Calculated properties

## hexagonal CaAl2As2 (#194)
r2SCAN results
bulk modulus: 65 GPa

## tetragonal Sr2GaNbO6 (#87)
PBEsol results
bulk modulus: 171 GPa

## cubic Ru (#225)
PBEsol results
bulk modulus: 345 GPa
experimental value: Ru (P63/mmc): bulk modulus 320.8 GPa (300 K)

## L12 TiPd3 (#221)
r2SCAN results
bulk modulus: 199 GPa

## tetragonal MgCdY6Al4 (#123)
MACE-MPA-0 (machine-learned potential) results
bulk modulus: 55 GPa

## triclinic AlGa3TeSeS2 (#1), P1 ordering, 50% unlike pairs
MACE-MPA-0+D3(BJ) (machine-learned potential) results
bulk modulus: 30 GPa

## MnFe4Pt4Ni (P4mm)
PET-OMat-S (machine-learned potential) results
bulk modulus: 185 GPa

## tetragonal Hg4S2SeTe (#121)
PET-MAD-S 1.6 (machine-learned potential) results
bulk modulus: 48 GPa